Simulation summary

CaRh3P2 (C2/m) was studied in r2SCAN meta-GGA, where its CIELAB lightness equals 78, its a* (CIELAB colour) equals 1, its CIELAB yellow-blue coordinate b* equals 2 and its colour coordinate C* (CIELAB) equals 2.
Sc6Rh5Cu (Immm, No. 71) was studied in r2SCAN meta-GGA, where its shortest Sc–Rh distance equals 2.77 angstrom and its shortest Sc–Cu distance equals 2.79 angstrom.
Mg2Au3Zn (P4/mmm, No. 123) was studied in r2SCAN meta-GGA, where its interband ε_2 at 0.5 eV equals 64, its interband ε_2 at 0.75 eV equals 43, its interband ε_2 at 1 eV equals 25, its interband ε_2 at 1.25 eV equals 24, its interband ε_2 at 1.5 eV equals 26 and its interband ε_2 at 2 eV equals 19.
Within r2SCAN meta-GGA, Ti5RhPt2 (P-4m2, No. 115) is found to have a mean atoms-in-molecules (AIM) charge on Ti of 1.14 e, a mean atoms-in-molecules (AIM) charge on Rh of -1.20 e and a mean atoms-in-molecules (AIM) charge on Pt of -2.26 e.
CsFe2PdCl8 (C2/m, No. 12) was studied in r2SCAN+U+rVV10, where its m*_DOS (electrons) equals 16 mₑ, its N_c at 300 K equals 1.6e+21 per cm³, its energy separation to the next conduction band of the same spin equals 0.01 eV, its hole effective mass equals 4.4 mₑ, its hole density-of-states effective mass equals 7.3 mₑ and its effective valence band density of states (300 K) equals 4.9e+20 per cm³.
Within r2SCAN meta-GGA, Pd9CuBi2 (P4/mmm) is found to have an E_f of -0.2 eV atom⁻¹.
ScMg3Pd3 (R3m, No. 160) was studied in r2SCAN meta-GGA, where its abs. cross section per particle volume (small sphere in water, 400–700 nm) equals 26 μm²/μm³ and its abs. cross section per particle volume (small sphere in water, 700–1350 nm) equals 4.0 μm²/μm³.
ZrTiS4 (P-3m1, No. 164) was studied in r2SCAN+rVV10, where its energy spacing of the two uppermost valence bands equals 0.05 eV.